- Cs2KCuF6 (Fm-3m, #225), biaxially strained by -2.4% in the (111) plane: HSE12 net magnetic moment μ 0.20 Bohr magnetons per atom